Simulation summary

- α-cristobalite SiO2(101) with 4.9 single silanols per nm², reaction O-H* + Si2H6 → O-SiH3* + SiH4 (first ligand exchange), 1.63 nm² cell: r²SCAN+rVV10 H-Si distance at the transition state (a bond that the reaction forms) 2.14 Å, Si-O distance at the transition state (a bond that the reaction forms) 1.82 Å, O-H distance at the transition state (a bond that the reaction breaks) 1.06 Å, Si-Si distance at the transition state (a bond that the reaction breaks) 2.72 Å, lower bound on the transition state's imaginary frequency 581 cm-1